First-principles data

At the Boltzmann equation in PET-MAD, on a structure that the potential relaxed and DFT didn't level, CaCdZnAs2 in P21/m (temperature: 300) shows a share of the lattice thermal conductivity that is tunnelling between modes at 300 K by the Boltzmann equation in a learned potential of 8.82 %, a share of the heat-carrying phonons' scattering that is by four-phonon collisions at 300 K by the Boltzmann equation in a learned potential of 5.6 %, a free path beyond which half of the heat is carried at 300 K by the Boltzmann equation in a learned potential of 32.9 nm, a lattice thermal conductivity along a at 300 K by the Boltzmann equation in a learned potential of 2.30 W/(m K), a lattice thermal conductivity along b at 300 K by the Boltzmann equation in a learned potential of 2.55 W/(m K) and a lattice thermal conductivity along c at 300 K by the Boltzmann equation in a learned potential of 1.93 W/(m K).
At the Boltzmann equation in PET-MAD, on a structure that the potential relaxed and DFT didn't level, CsCuO in Cmcm (temperature: 300) shows a share of the lattice thermal conductivity that is tunnelling between modes at 300 K by the Boltzmann equation in a learned potential of 11.00 %, a share of the heat-carrying phonons' scattering that is by four-phonon collisions at 300 K by the Boltzmann equation in a learned potential of 21.0 %, a free path beyond which half of the heat is carried at 300 K by the Boltzmann equation in a learned potential of 3.0 nm, a lattice thermal conductivity along a at 300 K by the Boltzmann equation in a learned potential of 0.78 W/(m K), a lattice thermal conductivity along b at 300 K by the Boltzmann equation in a learned potential of 0.55 W/(m K) and a lattice thermal conductivity along c at 300 K by the Boltzmann equation in a learned potential of 1.97 W/(m K).
According to Boltzmann equation in PET-MAD, on a structure that the potential relaxed and DFT didn't, GaSi4C4N in R3m (temperature: 300) has a share of the lattice thermal conductivity that is tunnelling between modes at 300 K by the Boltzmann equation in a learned potential of 0.00 %, a share of the heat-carrying phonons' scattering that is by four-phonon collisions at 300 K by the Boltzmann equation in a learned potential of 2.0 %, a free path beyond which half of the heat is carried at 300 K by the Boltzmann equation in a learned potential of 307.4 nm, a lattice thermal conductivity along a at 300 K by the Boltzmann equation in a learned potential of 199.40 W/(m K), a lattice thermal conductivity along b at 300 K by the Boltzmann equation in a learned potential of 199.40 W/(m K) and a lattice thermal conductivity along c at 300 K by the Boltzmann equation in a learned potential of 76.47 W/(m K).
At the Boltzmann equation in PET-MAD, on a structure that the potential relaxed and DFT didn't level, BaHg$_{2}$As$_{2}$ in I4$_{1}$/amd (temperature: 300) shows a share of the lattice thermal conductivity that is tunnelling between modes at 300 K by the Boltzmann equation in a learned potential of 6.85 %, a share of the heat-carrying phonons' scattering that is by four-phonon collisions at 300 K by the Boltzmann equation in a learned potential of 20.6 %, a free path beyond which half of the heat is carried at 300 K by the Boltzmann equation in a learned potential of 18.4 nm, a lattice thermal conductivity along a at 300 K by the Boltzmann equation in a learned potential of 2.22 W/(m K), a lattice thermal conductivity along b at 300 K by the Boltzmann equation in a learned potential of 2.22 W/(m K) and a lattice thermal conductivity along c at 300 K by the Boltzmann equation in a learned potential of 1.01 W/(m K).
At the Boltzmann equation in PET-MAD, on a structure that the potential relaxed and DFT didn't level, Cs2KGaS3 in C2/m (temperature: 300) shows a share of the lattice thermal conductivity that is tunnelling between modes at 300 K by the Boltzmann equation in a learned potential of 16.21 %, a share of the heat-carrying phonons' scattering that is by four-phonon collisions at 300 K by the Boltzmann equation in a learned potential of 8.9 %, a free path beyond which half of the heat is carried at 300 K by the Boltzmann equation in a learned potential of 17.7 nm, a lattice thermal conductivity along a at 300 K by the Boltzmann equation in a learned potential of 0.81 W/(m K), a lattice thermal conductivity along b at 300 K by the Boltzmann equation in a learned potential of 0.60 W/(m K) and a lattice thermal conductivity along c at 300 K by the Boltzmann equation in a learned potential of 0.78 W/(m K).
According to Boltzmann equation in PET-MAD, on a structure that the potential relaxed and DFT didn't, NaCaAl$_{4}$Ge$_{3}$As in P3m1 (temperature: 300) has a share of the lattice thermal conductivity that is tunnelling between modes at 300 K by the Boltzmann equation in a learned potential of 2.16 %, a share of the heat-carrying phonons' scattering that is by four-phonon collisions at 300 K by the Boltzmann equation in a learned potential of 9.7 %, a free path beyond which half of the heat is carried at 300 K by the Boltzmann equation in a learned potential of 24.8 nm, a lattice thermal conductivity along a at 300 K by the Boltzmann equation in a learned potential of 6.62 W/(m K), a lattice thermal conductivity along b at 300 K by the Boltzmann equation in a learned potential of 6.62 W/(m K) and a lattice thermal conductivity along c at 300 K by the Boltzmann equation in a learned potential of 1.28 W/(m K).
According to Boltzmann equation in PET-MAD, on a structure that the potential relaxed and DFT didn't, CaSc2S4 in P2/m (temperature: 300, grain: 20) has a share of the lattice thermal conductivity that is tunnelling between modes at 300 K by the Boltzmann equation in a learned potential of 2.67 %, a share of the heat-carrying phonons' scattering that is by four-phonon collisions at 300 K by the Boltzmann equation in a learned potential of 5.6 %, a free path beyond which half of the heat is carried at 300 K by the Boltzmann equation in a learned potential of 19.1 nm, a lattice thermal conductivity along a at 300 K by the Boltzmann equation in a learned potential of 7.30 W/(m K), a lattice thermal conductivity along b at 300 K by the Boltzmann equation in a learned potential of 8.63 W/(m K) and a lattice thermal conductivity along c at 300 K by the Boltzmann equation in a learned potential of 4.81 W/(m K).
According to Boltzmann equation in PET-MAD, on a structure that the potential relaxed and DFT didn't, MoO$_{3}$ (molybdic oxide) in I4/m (temperature: 300) has a share of the lattice thermal conductivity that is tunnelling between modes at 300 K by the Boltzmann equation in a learned potential of 7.21 %, a share of the heat-carrying phonons' scattering that is by four-phonon collisions at 300 K by the Boltzmann equation in a learned potential of 11.1 %, a free path beyond which half of the heat is carried at 300 K by the Boltzmann equation in a learned potential of 11.9 nm, a lattice thermal conductivity along a at 300 K by the Boltzmann equation in a learned potential of 2.24 W/(m K), a lattice thermal conductivity along b at 300 K by the Boltzmann equation in a learned potential of 2.24 W/(m K) and a lattice thermal conductivity along c at 300 K by the Boltzmann equation in a learned potential of 7.91 W/(m K).
According to Boltzmann equation in PET-MAD, on a structure that the potential relaxed and DFT didn't, SrAlGeO$_{3}$(BO$_{3}$) in P-3 (temperature: 300) has a share of the lattice thermal conductivity that is tunnelling between modes at 300 K by the Boltzmann equation in a learned potential of 6.48 %, a share of the heat-carrying phonons' scattering that is by four-phonon collisions at 300 K by the Boltzmann equation in a learned potential of 5.1 %, a free path beyond which half of the heat is carried at 300 K by the Boltzmann equation in a learned potential of 17.5 nm, a lattice thermal conductivity along a at 300 K by the Boltzmann equation in a learned potential of 7.98 W/(m K), a lattice thermal conductivity along b at 300 K by the Boltzmann equation in a learned potential of 7.98 W/(m K) and a lattice thermal conductivity along c at 300 K by the Boltzmann equation in a learned potential of 2.91 W/(m K).
According to Boltzmann equation in PET-MAD, on a structure that the potential relaxed and DFT didn't, KScO2 in R-3m (temperature: 300) has a share of the lattice thermal conductivity that is tunnelling between modes at 300 K by the Boltzmann equation in a learned potential of 2.45 %, a share of the heat-carrying phonons' scattering that is by four-phonon collisions at 300 K by the Boltzmann equation in a learned potential of 10.9 %, a free path beyond which half of the heat is carried at 300 K by the Boltzmann equation in a learned potential of 15.5 nm, a lattice thermal conductivity along a at 300 K by the Boltzmann equation in a learned potential of 10.29 W/(m K), a lattice thermal conductivity along b at 300 K by the Boltzmann equation in a learned potential of 10.29 W/(m K) and a lattice thermal conductivity along c at 300 K by the Boltzmann equation in a learned potential of 7.14 W/(m K).
At the Boltzmann equation in PET-OMat, on a structure that the potential relaxed and DFT didn't level, TlMnGaO$_{5}$ in Pbam (temperature: 300) shows a share of the lattice thermal conductivity that is tunnelling between modes at 300 K by the Boltzmann equation in a learned potential of 28.21 %, a share of the heat-carrying phonons' scattering that is by four-phonon collisions at 300 K by the Boltzmann equation in a learned potential of 11.4 %, a free path beyond which half of the heat is carried at 300 K by the Boltzmann equation in a learned potential of 4.5 nm, a lattice thermal conductivity along a at 300 K by the Boltzmann equation in a learned potential of 1.72 W/(m K), a lattice thermal conductivity along b at 300 K by the Boltzmann equation in a learned potential of 1.80 W/(m K) and a lattice thermal conductivity along c at 300 K by the Boltzmann equation in a learned potential of 2.80 W/(m K).
According to Boltzmann equation in PET-MAD, on a structure that the potential relaxed and DFT didn't, CaPtIr$_{2}$O$_{6}$ in C2/m (temperature: 300) has a share of the lattice thermal conductivity that is tunnelling between modes at 300 K by the Boltzmann equation in a learned potential of 2.00 %, a share of the heat-carrying phonons' scattering that is by four-phonon collisions at 300 K by the Boltzmann equation in a learned potential of 8.0 %, a free path beyond which half of the heat is carried at 300 K by the Boltzmann equation in a learned potential of 51.4 nm, a lattice thermal conductivity along a at 300 K by the Boltzmann equation in a learned potential of 29.90 W/(m K), a lattice thermal conductivity along b at 300 K by the Boltzmann equation in a learned potential of 25.43 W/(m K) and a lattice thermal conductivity along c at 300 K by the Boltzmann equation in a learned potential of 5.91 W/(m K).
At the Boltzmann equation in PET-MAD, on a structure that the potential relaxed and DFT didn't level, Ru$_{2}$NbGa in Fm-3m (temperature: 300) shows a share of the lattice thermal conductivity that is tunnelling between modes at 300 K by the Boltzmann equation in a learned potential of 0.56 %, a share of the heat-carrying phonons' scattering that is by four-phonon collisions at 300 K by the Boltzmann equation in a learned potential of 15.1 %, a free path beyond which half of the heat is carried at 300 K by the Boltzmann equation in a learned potential of 32.8 nm, a lattice thermal conductivity along a at 300 K by the Boltzmann equation in a learned potential of 26.92 W/(m K), a lattice thermal conductivity along b at 300 K by the Boltzmann equation in a learned potential of 26.92 W/(m K) and a lattice thermal conductivity along c at 300 K by the Boltzmann equation in a learned potential of 26.92 W/(m K).
According to Boltzmann equation in PET-MAD, on a structure that the potential relaxed and DFT didn't, CoIn$_{3}$O$_{6}$ in R-3 (temperature: 300) has a share of the lattice thermal conductivity that is tunnelling between modes at 300 K by the Boltzmann equation in a learned potential of 2.47 %, a share of the heat-carrying phonons' scattering that is by four-phonon collisions at 300 K by the Boltzmann equation in a learned potential of 2.6 %, a free path beyond which half of the heat is carried at 300 K by the Boltzmann equation in a learned potential of 123.6 nm, a lattice thermal conductivity along a at 300 K by the Boltzmann equation in a learned potential of 15.99 W/(m K), a lattice thermal conductivity along b at 300 K by the Boltzmann equation in a learned potential of 15.99 W/(m K) and a lattice thermal conductivity along c at 300 K by the Boltzmann equation in a learned potential of 12.29 W/(m K).
At the Boltzmann equation in PET-MAD, on a structure that the potential relaxed and DFT didn't level, ThOTe in P4/nmm (temperature: 300) shows a share of the lattice thermal conductivity that is tunnelling between modes at 300 K by the Boltzmann equation in a learned potential of 1.65 %, a share of the heat-carrying phonons' scattering that is by four-phonon collisions at 300 K by the Boltzmann equation in a learned potential of 8.1 %, a free path beyond which half of the heat is carried at 300 K by the Boltzmann equation in a learned potential of 19.8 nm, a lattice thermal conductivity along a at 300 K by the Boltzmann equation in a learned potential of 8.51 W/(m K), a lattice thermal conductivity along b at 300 K by the Boltzmann equation in a learned potential of 8.51 W/(m K) and a lattice thermal conductivity along c at 300 K by the Boltzmann equation in a learned potential of 2.31 W/(m K).
At the Boltzmann equation in PET-MAD, on a structure that the potential relaxed and DFT didn't level, Ba$_{6}$Ca$_{3}$Pb$_{3}$Cu$_{6}$Sn$_{6}$Sb$_{2}$S$_{32}$ in R3 (temperature: 300) shows a share of the lattice thermal conductivity that is tunnelling between modes at 300 K by the Boltzmann equation in a learned potential of 68.99 %, a share of the heat-carrying phonons' scattering that is by four-phonon collisions at 300 K by the Boltzmann equation in a learned potential of 16.3 %, a free path beyond which half of the heat is carried at 300 K by the Boltzmann equation in a learned potential of 10.0 nm, a lattice thermal conductivity along a at 300 K by the Boltzmann equation in a learned potential of 0.34 W/(m K), a lattice thermal conductivity along b at 300 K by the Boltzmann equation in a learned potential of 0.34 W/(m K) and a lattice thermal conductivity along c at 300 K by the Boltzmann equation in a learned potential of 0.33 W/(m K).
According to Boltzmann equation in PET-MAD, on a structure that the potential relaxed and DFT didn't, Y$_{2}$Mo$_{3}$O$_{12}$ (yttrium molybdate) in C2/c (temperature: 300) has a share of the lattice thermal conductivity that is tunnelling between modes at 300 K by the Boltzmann equation in a learned potential of 41.00 %, a share of the heat-carrying phonons' scattering that is by four-phonon collisions at 300 K by the Boltzmann equation in a learned potential of 9.0 %, a free path beyond which half of the heat is carried at 300 K by the Boltzmann equation in a learned potential of 3.0 nm, a lattice thermal conductivity along a at 300 K by the Boltzmann equation in a learned potential of 1.34 W/(m K), a lattice thermal conductivity along b at 300 K by the Boltzmann equation in a learned potential of 1.34 W/(m K) and a lattice thermal conductivity along c at 300 K by the Boltzmann equation in a learned potential of 1.29 W/(m K).
According to Boltzmann equation in PET-MAD, on a structure that the potential relaxed and DFT didn't, MgIn$_{2}$GeN$_{4}$ in I-42m (temperature: 300, grain: 20) has a share of the lattice thermal conductivity that is tunnelling between modes at 300 K by the Boltzmann equation in a learned potential of 0.00 %, a share of the heat-carrying phonons' scattering that is by four-phonon collisions at 300 K by the Boltzmann equation in a learned potential of 4.0 %, a free path beyond which half of the heat is carried at 300 K by the Boltzmann equation in a learned potential of 251.8 nm, a lattice thermal conductivity along a at 300 K by the Boltzmann equation in a learned potential of 60.43 W/(m K), a lattice thermal conductivity along b at 300 K by the Boltzmann equation in a learned potential of 60.43 W/(m K) and a lattice thermal conductivity along c at 300 K by the Boltzmann equation in a learned potential of 53.91 W/(m K).
At the Boltzmann equation in PET-OMat, on a structure that the potential relaxed and DFT didn't level, LiFeO$_{2}$ (lithium iron dioxide) in R-3m (temperature: 300, grain: 20) shows a share of the lattice thermal conductivity that is tunnelling between modes at 300 K by the Boltzmann equation in a learned potential of 6.00 %, a share of the heat-carrying phonons' scattering that is by four-phonon collisions at 300 K by the Boltzmann equation in a learned potential of 16.3 %, a free path beyond which half of the heat is carried at 300 K by the Boltzmann equation in a learned potential of 10.4 nm, a lattice thermal conductivity along a at 300 K by the Boltzmann equation in a learned potential of 8.15 W/(m K), a lattice thermal conductivity along b at 300 K by the Boltzmann equation in a learned potential of 8.15 W/(m K) and a lattice thermal conductivity along c at 300 K by the Boltzmann equation in a learned potential of 3.58 W/(m K).
According to Boltzmann equation in PET-OMat, on a structure that the potential relaxed and DFT didn't, InV7O18 in P1 (temperature: 300) has a share of the lattice thermal conductivity that is tunnelling between modes at 300 K by the Boltzmann equation in a learned potential of 53.92 %, a share of the heat-carrying phonons' scattering that is by four-phonon collisions at 300 K by the Boltzmann equation in a learned potential of 28.5 %, a free path beyond which half of the heat is carried at 300 K by the Boltzmann equation in a learned potential of 2.8 nm, a lattice thermal conductivity along a at 300 K by the Boltzmann equation in a learned potential of 0.91 W/(m K), a lattice thermal conductivity along b at 300 K by the Boltzmann equation in a learned potential of 0.86 W/(m K) and a lattice thermal conductivity along c at 300 K by the Boltzmann equation in a learned potential of 0.62 W/(m K).
According to Boltzmann equation in PET-MAD, on a structure that the potential relaxed and DFT didn't, Ca3V2O8 in C2/c (temperature: 300) has a share of the lattice thermal conductivity that is tunnelling between modes at 300 K by the Boltzmann equation in a learned potential of 34.75 %, a share of the heat-carrying phonons' scattering that is by four-phonon collisions at 300 K by the Boltzmann equation in a learned potential of 7.3 %, a free path beyond which half of the heat is carried at 300 K by the Boltzmann equation in a learned potential of 4.8 nm, a lattice thermal conductivity along a at 300 K by the Boltzmann equation in a learned potential of 1.74 W/(m K), a lattice thermal conductivity along b at 300 K by the Boltzmann equation in a learned potential of 2.25 W/(m K) and a lattice thermal conductivity along c at 300 K by the Boltzmann equation in a learned potential of 2.28 W/(m K). As measured, Ca3V2O8 (R3c) has a thermal conductivity of 0.014 W/(cm K) (single crystal).
According to Boltzmann equation in PET-MAD, on a structure that the potential relaxed and DFT didn't, GaBO$_{3}$ (gallium orthoborate) in P2$_{1}$ (temperature: 300) has a share of the lattice thermal conductivity that is tunnelling between modes at 300 K by the Boltzmann equation in a learned potential of 1.87 %, a share of the heat-carrying phonons' scattering that is by four-phonon collisions at 300 K by the Boltzmann equation in a learned potential of 8.8 %, a free path beyond which half of the heat is carried at 300 K by the Boltzmann equation in a learned potential of 61.0 nm, a lattice thermal conductivity along a at 300 K by the Boltzmann equation in a learned potential of 10.81 W/(m K), a lattice thermal conductivity along b at 300 K by the Boltzmann equation in a learned potential of 11.41 W/(m K) and a lattice thermal conductivity along c at 300 K by the Boltzmann equation in a learned potential of 8.58 W/(m K).
According to Boltzmann equation in PET-MAD, on a structure that the potential relaxed and DFT didn't, B2AsP in P-4m2 (temperature: 300) has a share of the lattice thermal conductivity that is tunnelling between modes at 300 K by the Boltzmann equation in a learned potential of 0.04 %, a share of the heat-carrying phonons' scattering that is by four-phonon collisions at 300 K by the Boltzmann equation in a learned potential of 4.0 %, a free path beyond which half of the heat is carried at 300 K by the Boltzmann equation in a learned potential of 717.0 nm, a lattice thermal conductivity along a at 300 K by the Boltzmann equation in a learned potential of 393.80 W/(m K), a lattice thermal conductivity along b at 300 K by the Boltzmann equation in a learned potential of 393.80 W/(m K) and a lattice thermal conductivity along c at 300 K by the Boltzmann equation in a learned potential of 303.75 W/(m K).
At the Boltzmann equation in PET-MAD, on a structure that the potential relaxed and DFT didn't level, ScBr3 in R-3c (temperature: 300) shows a share of the lattice thermal conductivity that is tunnelling between modes at 300 K by the Boltzmann equation in a learned potential of 7.72 %, a share of the heat-carrying phonons' scattering that is by four-phonon collisions at 300 K by the Boltzmann equation in a learned potential of 11.1 %, a free path beyond which half of the heat is carried at 300 K by the Boltzmann equation in a learned potential of 12.1 nm, a lattice thermal conductivity along a at 300 K by the Boltzmann equation in a learned potential of 2.05 W/(m K), a lattice thermal conductivity along b at 300 K by the Boltzmann equation in a learned potential of 2.05 W/(m K) and a lattice thermal conductivity along c at 300 K by the Boltzmann equation in a learned potential of 3.05 W/(m K).
At the Boltzmann equation in PET-MAD, on a structure that the potential relaxed and DFT didn't level, LaMgIO$_{6}$ in P6$_{3}$22 (temperature: 300) shows a share of the lattice thermal conductivity that is tunnelling between modes at 300 K by the Boltzmann equation in a learned potential of 4.28 %, a share of the heat-carrying phonons' scattering that is by four-phonon collisions at 300 K by the Boltzmann equation in a learned potential of 6.0 %, a free path beyond which half of the heat is carried at 300 K by the Boltzmann equation in a learned potential of 30.7 nm, a lattice thermal conductivity along a at 300 K by the Boltzmann equation in a learned potential of 5.92 W/(m K), a lattice thermal conductivity along b at 300 K by the Boltzmann equation in a learned potential of 5.92 W/(m K) and a lattice thermal conductivity along c at 300 K by the Boltzmann equation in a learned potential of 5.66 W/(m K).
According to Boltzmann equation in PET-MAD, on a structure that the potential relaxed and DFT didn't, RaMg$_{2}$P$_{2}$ in P-3m1 (temperature: 300) has a share of the lattice thermal conductivity that is tunnelling between modes at 300 K by the Boltzmann equation in a learned potential of 1.82 %, a share of the heat-carrying phonons' scattering that is by four-phonon collisions at 300 K by the Boltzmann equation in a learned potential of 12.1 %, a free path beyond which half of the heat is carried at 300 K by the Boltzmann equation in a learned potential of 12.0 nm, a lattice thermal conductivity along a at 300 K by the Boltzmann equation in a learned potential of 5.07 W/(m K), a lattice thermal conductivity along b at 300 K by the Boltzmann equation in a learned potential of 5.07 W/(m K) and a lattice thermal conductivity along c at 300 K by the Boltzmann equation in a learned potential of 2.47 W/(m K).
At the Boltzmann equation in PET-MAD, on a structure that the potential relaxed and DFT didn't level, Lu$_{4}$Ti$_{3}$O$_{12}$ in P1 (temperature: 300) shows a share of the lattice thermal conductivity that is tunnelling between modes at 300 K by the Boltzmann equation in a learned potential of 15.74 %, a share of the heat-carrying phonons' scattering that is by four-phonon collisions at 300 K by the Boltzmann equation in a learned potential of 6.1 %, a free path beyond which half of the heat is carried at 300 K by the Boltzmann equation in a learned potential of 33.6 nm, a lattice thermal conductivity along a at 300 K by the Boltzmann equation in a learned potential of 4.09 W/(m K), a lattice thermal conductivity along b at 300 K by the Boltzmann equation in a learned potential of 4.31 W/(m K) and a lattice thermal conductivity along c at 300 K by the Boltzmann equation in a learned potential of 3.44 W/(m K).
According to Boltzmann equation in PET-MAD, on a structure that the potential relaxed and DFT didn't, ZnSiP$_{2}$ (zinc silicon diphosphide) in I-42d (temperature: 300) has a share of the lattice thermal conductivity that is tunnelling between modes at 300 K by the Boltzmann equation in a learned potential of 1.00 %, a share of the heat-carrying phonons' scattering that is by four-phonon collisions at 300 K by the Boltzmann equation in a learned potential of 6.0 %, a free path beyond which half of the heat is carried at 300 K by the Boltzmann equation in a learned potential of 386.0 nm, a lattice thermal conductivity along a at 300 K by the Boltzmann equation in a learned potential of 26.43 W/(m K), a lattice thermal conductivity along b at 300 K by the Boltzmann equation in a learned potential of 26.43 W/(m K) and a lattice thermal conductivity along c at 300 K by the Boltzmann equation in a learned potential of 24.60 W/(m K).
According to Boltzmann equation in PET-MAD, on a structure that the potential relaxed and DFT didn't, Al$_{2}$O$_{3}$ (aluminium oxide) in C2/m (temperature: 300) has a share of the lattice thermal conductivity that is tunnelling between modes at 300 K by the Boltzmann equation in a learned potential of 1.22 %, a share of the heat-carrying phonons' scattering that is by four-phonon collisions at 300 K by the Boltzmann equation in a learned potential of 3.4 %, a free path beyond which half of the heat is carried at 300 K by the Boltzmann equation in a learned potential of 44.2 nm, a lattice thermal conductivity along a at 300 K by the Boltzmann equation in a learned potential of 25.71 W/(m K), a lattice thermal conductivity along b at 300 K by the Boltzmann equation in a learned potential of 45.49 W/(m K) and a lattice thermal conductivity along c at 300 K by the Boltzmann equation in a learned potential of 36.67 W/(m K). As measured, Al2O3 (corundum, R-3c) has a thermal conductivity of 0.3 W/(cm K), or 30 W/(m K) (in the basal plane, 298 K) and a thermal conductivity of 38.9 W/(m K) (along c, 298 K).
At the Boltzmann equation in PET-MAD, on a structure that the potential relaxed and DFT didn't level, Y$_{2}$O$_{2}$Te (yttrium oxytelluride) in I4/mmm (temperature: 300, grain: 50) shows a share of the lattice thermal conductivity that is tunnelling between modes at 300 K by the Boltzmann equation in a learned potential of 1.17 %, a share of the heat-carrying phonons' scattering that is by four-phonon collisions at 300 K by the Boltzmann equation in a learned potential of 9.7 %, a free path beyond which half of the heat is carried at 300 K by the Boltzmann equation in a learned potential of 20.1 nm, a lattice thermal conductivity along a at 300 K by the Boltzmann equation in a learned potential of 13.96 W/(m K), a lattice thermal conductivity along b at 300 K by the Boltzmann equation in a learned potential of 13.96 W/(m K) and a lattice thermal conductivity along c at 300 K by the Boltzmann equation in a learned potential of 5.17 W/(m K).
At the Boltzmann equation in PET-MAD, on a structure that the potential relaxed and DFT didn't level, ZnBe4Se5 in I-4m2 (temperature: 300, grain: 20) shows a share of the lattice thermal conductivity that is tunnelling between modes at 300 K by the Boltzmann equation in a learned potential of 0.32 %, a share of the heat-carrying phonons' scattering that is by four-phonon collisions at 300 K by the Boltzmann equation in a learned potential of 6.1 %, a free path beyond which half of the heat is carried at 300 K by the Boltzmann equation in a learned potential of 98.9 nm, a lattice thermal conductivity along a at 300 K by the Boltzmann equation in a learned potential of 36.19 W/(m K), a lattice thermal conductivity along b at 300 K by the Boltzmann equation in a learned potential of 36.19 W/(m K) and a lattice thermal conductivity along c at 300 K by the Boltzmann equation in a learned potential of 17.65 W/(m K).
According to Boltzmann equation in PET-MAD, on a structure that the potential relaxed and DFT didn't, Y2CTe in Fd-3m (temperature: 300) has a share of the lattice thermal conductivity that is tunnelling between modes at 300 K by the Boltzmann equation in a learned potential of 14.50 %, a share of the heat-carrying phonons' scattering that is by four-phonon collisions at 300 K by the Boltzmann equation in a learned potential of 7.4 %, a free path beyond which half of the heat is carried at 300 K by the Boltzmann equation in a learned potential of 24.3 nm, a lattice thermal conductivity along a at 300 K by the Boltzmann equation in a learned potential of 2.18 W/(m K), a lattice thermal conductivity along b at 300 K by the Boltzmann equation in a learned potential of 2.18 W/(m K) and a lattice thermal conductivity along c at 300 K by the Boltzmann equation in a learned potential of 2.18 W/(m K).